Calculated properties

BaIrGa3 (space group Imma) / DFT-r2SCAN / permittivity at 633 nm (ε1): 8.4 / permittivity at 633 nm (ε2): 21
tetragonal Zr₂TiPtN (space group #123) / DFT-r2SCAN / permittivity at 633 nm (ε1): 0.41 / permittivity at 633 nm (ε2): 18
orthorhombic Cr₂C (space group #58) / DFT-r2SCAN / permittivity at 633 nm (ε1): -3.2 / permittivity at 633 nm (ε2): 29
monoclinic Au₂ZnSn (space group #11) / DFT-r2SCAN / permittivity at 633 nm (ε1): -26 / permittivity at 633 nm (ε2): 16
hexagonal AlZr₄N₂S (space group #187) / DFT-r2SCAN / permittivity at 633 nm (ε1): 0.77 / permittivity at 633 nm (ε2): 18
SrPdCu2 (space group Pmmn) / DFT-r2SCAN / permittivity at 633 nm (ε1): -4.2 / permittivity at 633 nm (ε2): 11
monoclinic CaAg₃Au₂ (space group #12) / DFT-r2SCAN / permittivity at 633 nm (ε1): -15 / permittivity at 633 nm (ε2): 11
hexagonal BaGeSb (space group #187) / r2SCAN+rVV10 / permittivity at 633 nm (ε1): 7.0 / permittivity at 633 nm (ε2): 12
tetragonal La₂AuSb₄ (space group #115) / r2SCAN+rVV10 / permittivity at 633 nm (ε1): 2.6 / permittivity at 633 nm (ε2): 9.5
monoclinic La₈PdCu₂ (space group #12) / DFT-r2SCAN / permittivity at 633 nm (ε1): -12 / permittivity at 633 nm (ε2): 24
tetragonal Pt₂AlSi (space group #99) / DFT-r2SCAN / permittivity at 633 nm (ε1): 4.7 / permittivity at 633 nm (ε2): 13
rhombohedral ScNbAs₂ (space group #160) / DFT-r2SCAN / permittivity at 633 nm (ε1): 10 / permittivity at 633 nm (ε2): 17
tetragonal MgAg₆In (space group #123) / DFT-r2SCAN / permittivity at 633 nm (ε1): -12 / permittivity at 633 nm (ε2): 7.6
tetragonal SrMgZnSn₂ (space group #119) / DFT-r2SCAN / permittivity at 633 nm (ε1): 12 / permittivity at 633 nm (ε2): 24
tetragonal SrCa₂LaCo (space group #123) / DFT-r2SCAN / permittivity at 633 nm (ε1): -4.0 / permittivity at 633 nm (ε2): 14
orthorhombic CaPdBi (space group #62) / DFT-r2SCAN / permittivity at 633 nm (ε1): 6.7 / permittivity at 633 nm (ε2): 9.2
tetragonal Pt₁₂In₃Al (space group #123) / DFT-r2SCAN / permittivity at 633 nm (ε1): 5.5 / permittivity at 633 nm (ε2): 40
tetragonal Ta₂MnFeIr₂Zn₂ (space group #115) / DFT-r2SCAN / permittivity at 633 nm (ε1): 8.8 / permittivity at 633 nm (ε2): 19
monoclinic Y₆SbS₅ (space group #12) / DFT-r2SCAN / permittivity at 633 nm (ε1): -3.8 / permittivity at 633 nm (ε2): 2.9
orthorhombic Nb₁₂Zn₃Al (space group #47) / DFT-r2SCAN / permittivity at 633 nm (ε1): -6.6 / permittivity at 633 nm (ε2): 26
tetragonal Ba₅Mg₄Ag (space group #123) / DFT-r2SCAN / permittivity at 633 nm (ε1): 0.79 / permittivity at 633 nm (ε2): 11
rhombohedral Ca₂Rh₃Bi (space group #166) / DFT-r2SCAN / permittivity at 633 nm (ε1): -10 / permittivity at 633 nm (ε2): 14
tetragonal ZrSnBi (space group #129) / r2SCAN+rVV10 / permittivity at 633 nm (ε1): 14 / permittivity at 633 nm (ε2): 21
orthorhombic La₄IrSn₃ (space group #25) / DFT-r2SCAN / permittivity at 633 nm (ε1): 4.0 / permittivity at 633 nm (ε2): 16
tetragonal CePu₄Co₃ (space group #127) / DFT-r2SCAN / permittivity at 633 nm (ε1): -1.8 / permittivity at 633 nm (ε2): 32
orthorhombic HfPdAg (space group #63) / DFT-r2SCAN / permittivity at 633 nm (ε1): 10 / permittivity at 633 nm (ε2): 13
orthorhombic YPtZn₂Ga (space group #44) / DFT-r2SCAN / permittivity at 633 nm (ε1): -13 / permittivity at 633 nm (ε2): 13
monoclinic BaCuZn (space group #12) / DFT-r2SCAN / permittivity at 633 nm (ε1): -7.7 / permittivity at 633 nm (ε2): 13
Nb2MoRu (space group P4/mmm) / DFT-r2SCAN / permittivity at 633 nm (ε1): -7.6 / permittivity at 633 nm (ε2): 43
monoclinic Ca₃Rh₂Si₄ (space group #12) / DFT-r2SCAN / permittivity at 633 nm (ε1): 2.0 / permittivity at 633 nm (ε2): 15
orthorhombic LaRhSi₂ (space group #63) / DFT-r2SCAN / permittivity at 633 nm (ε1): 0.96 / permittivity at 633 nm (ε2): 15
Ba4SrBi3O12 (space group Im-3m) / DFT-r2SCAN / permittivity at 633 nm (ε1): 4.6 / permittivity at 633 nm (ε2): 0.30